Calculated properties

| Crystal | Space group | Theory | Remark | ΔH_mix relative to CdAt2 (R-3m) and SnAt2 (R-3m) [meV atom⁻¹] |
|---|---|---|---|---|
| CdSnAt4 | P2_1/m | r2SCAN meta-GGA | doubtful: it includes the strain energy of another functional's geometry | 9.450 |